Calculated properties

Formula & Symmetry & Functional & Vacuum work function [eV] \\
\hline
(1 1 1)-oriented orthorhombic IrTa surface & No. 63 & r2SCAN & 4.7 \\